First-principles data

formula	symmetry	system	functional	remark	specific surface energy [J/m^2]	experimental value
rhombohedral Ga	R-3m, No. 166	(0001) surface, 6.1 Å film	PET-OMat-S (machine-learned potential)	-	0.40	Ga (Cmce): mean surface energy 0.767 J/m² (283 to 293 K)
tetragonal WO3	P4/ncc	(100) surface, 13.4 Å film	PET-OMAD-S (machine-learned potential)	-	0.90	-
rhombohedral PtAu	R-3m, No. 166	(11-20) surface, 5.6 Å film	EAM (force field)	-	0.88	-
monoclinic Al3PAsSb	Cm, No. 8	(010) surface, 6.1 Å film	r2SCAN	doubtful: it includes the strain energy of another functional's geometry	0.84	-
PtSi4	P4/nbm	(101) surface, 5.4 Å film	BLYP	doubtful: it includes the strain energy of another functional's geometry	0.23	-
h-TiAl2	-	(100) surface, 3.9 Å film	RPBE	doubtful: it includes the strain energy of another functional's geometry	1.60	-
tetragonal WGeSi	I4mm, No. 107	(100) surface, 4.9 Å film	LDA	doubtful: it includes the strain energy of another functional's geometry	2.39	-
Al5P4As	Imm2	(100) surface, 5.8 Å film	PET-OMAD-S (machine-learned potential)	-	1.01	-
AuAg	Pmmn	(010) surface, 8.1 Å film	PBEsol	-	1.14	-
CsCl-type LiHg	Pm-3m, No. 221	(110) surface, 11.5 Å film	r2SCAN+SOC	doubtful: it includes the strain energy of another functional's geometry	0.59	-
tetragonal CoNiAl2	P4/mmm, No. 123	(110) surface, 11.9 Å film	MEAM (force field)	-	1.49	-
trigonal PdPtSbI	P3m1, No. 156	(11-20) surface, 4.2 Å film	PBEsol	doubtful: it includes the strain energy of another functional's geometry	0.43	-
InSn	P4/mmm	(110) surface, 7.0 Å film	PBE	-	0.38	-
orthorhombic ZrO2	Pca21, No. 29	(100) surface, 7.9 Å film	LDA	doubtful: it includes the strain energy of another functional's geometry	1.66	ZrO2 (amorphous): mean surface energy 0.7 J/m² (surface enthalpy, derived from calorimetric data)
SrCa3O4	C2/m	(010) surface, 6.9 Å film	MACE-MPA-0+D3(BJ) (machine-learned potential)	-	1.61	-
orthorhombic HfZrO4	Cmmm, No. 65	(100) surface, 6.8 Å film	PBEsol	-	0.87	-
B2 YRh	Pm-3m, No. 221	(110) surface, 4.8 Å film	PET-MAD-S 1.6 (machine-learned potential)	-	1.30	-
orthorhombic RhGe	Pnma, No. 62	(001) surface, 13.0 Å film	PBE	-	1.46	-
ε-In2S3	-	(0001) surface, 11.7 Å film	PBE+D3(BJ)	doubtful: it includes the strain energy of another functional's geometry	0.35	-
rhombohedral In4GaAs4Sb	R3m, No. 160	(11-20) surface, 4.3 Å film	PBE	doubtful: it includes the strain energy of another functional's geometry	0.35	-
LiNbO3-type ZnSnO3	-	(11-20) surface, 10.7 Å film	PET-MAD-S 1.6 (machine-learned potential)	-	1.57	-
trigonal Sr2CaF6	P-3m1, No. 164	(11-20) surface, 7.9 Å film	PET-MAD-S 1.6+D3(BJ) (machine-learned potential)	-	0.74	-
tetragonal CaCrO4	I41/amd, No. 141	(110) surface, 10.4 Å film	PBE	doubtful	0.40	-
tetragonal Co3Ag	I4/mmm, No. 139	(100) surface, 7.4 Å film	PBE	-	1.59	-